Calculated properties

Si-Si scission by HF2⁻(aq) (Si model cluster: Si(SiH3)2(OH)-SiH3), 2 extra explicit H2O, [etchant] = 1 M, associative pathway
functional: ωB97M-V/SMD//B3LYP-D4
remark: this method missed its lab check
Gibbs energy barrier at 25 °C (largest rise from the reactants or any minimum reached first): 73.3 kJ/mol
log10 of the Eyring rate per bond in s⁻¹ (25 °C, 1 mol/L of etchant): -0.1
log10 of the second-order Eyring rate constant per bond in L mol⁻¹ s⁻¹ (25 °C, dilute limit): -0.1

aqueous cleavage of the Si-F bond of Si(OSiH3)2(OH)-F (a cluster model of fluorinated SiO2) by water, in neat water with 3 additional explicit waters, associative route
functional: LC-ωPBE-D3(BJ)/SMD//B3LYP-D4
remark: this method missed its lab check
Gibbs energy barrier at 25 °C (largest rise from the reactants or any minimum reached first): 62.4 kJ/mol
log10 of the Eyring rate per bond in s⁻¹ (25 °C, in pure water): 1.9